Calculated properties

PET-MAD-S 1.6 (machine-learned potential) run on W₂CrMoO₁₂ (Amm2, #38) (remark: doubtful: the cell and its end members may not have kept one structure) finished: mixing energy relative to WMoO₆ and WCrO₆ in the Pmm2 structure = 14.79 meV/atom